Simulation summary

crystal; space group; method; result
orthorhombic K₂PdTeS; Imm2; HSE06; "theoretical E_g^dir 2.31 eV; theoretical band gap including spin-orbit coupling 1.35 eV; theoretical min. direct gap (incl. SOC) 2.18 eV"
rhombohedral K₂Sn(OH)₆; R3̄; HSE06; "theoretical E_g^dir 5.73 eV; theoretical band gap including spin-orbit coupling 5.72 eV; theoretical min. direct gap (incl. SOC) 5.72 eV"
monoclinic K₂Li₃IrO₆; C2/m; HSE06; theoretical E_g^dir 1.25 eV
tetragonal K₃NpF₈; I4/mmm; r²SCAN; "theoretical E_g^dir 0.91 eV; theoretical band gap including spin-orbit coupling 0.85 eV"